Simulation summary

compound & case & functional & remark & reactive adsorption energy from the gas (negative if exothermic) [eV] \\
\hline
Hf(NEtMe)4 adsorbed on α-cristobalite SiO2(101) with 4.9 single silanols per nm² & coverage 0.61 per nm², reacted: HfC12H34N4 (with H2 from the surface, on O) & ωB97M-V//r²SCAN+rVV10 & the same calculation in r2SCAN+rVV10 missed its lab check; other products may be lower & -3.01 \\
adsorption structure of H₂O on bare, non-hydroxylated m-HfO₂(001) & coverage 0.95 per nm², reacted: split into OH (on Hf) and H (on O), 1 O-H bond opened & HSE06-D3//r²SCAN+rVV10 & the surface is metastable, as it has a lower form; other products may be lower & -2.52 \\